Calculated properties

Mg3GeO4 (space group Cm, No. 8), -3% biaxial strain in the (010) plane | rev-vdW-DF2 | cell volume per atom 10.4 Å³/atom
ordered Mg0.75Zn0.25Se (space group Cm, No. 8) | DFT-PBE | average of the 4 shortest interatomic distances from the Se site 2.569 Å
L10 FePd (space group P4/mmm, No. 123), at 10 GPa | DFT-PBE | minimum optical phonon frequency ω_min at the Γ point (imaginary modes negative) 194.2 cm^-1
W2MoC3 (space group P-6m2, No. 187), +1% uniaxial strain along [11-20] | DFT (r2SCAN) | mean density of states in a window of roughly ±0.2 eV centred on EF 0.166 states/eV per atom | energy relative to the unstrained structure 1.953 meV atom⁻¹ | longitudinal stress in uniaxial tension (+) or compression (−) 5.955 GPa
ZrSi2O6 (space group C222), on the lattice of TiSi2O6 | DFT-PBEsol | average distance from each atom to its closest neighbor 1.635 Å | average of the 4 shortest interatomic distances from the Zr site 1.924 Å
Al2CO (space group P-6m2, No. 187), at 3 GPa | DFT-PBEsol | cell volume per atom 10.3 Å³/atom
Hf2S2SeTe (space group P3m1) | PBE+D3(BJ) | formation energy from the elements -1.37 eV atom⁻¹
Mo2S3Se (space group R3m), -1% biaxial strain in the (0001) plane | MACE-MPA-0+D3(BJ) (machine-learned potential) | energy relative to the unstrained structure 3.822 meV atom⁻¹ | average in-plane normal stress (+ tensile, − compressive) -3.432 GPa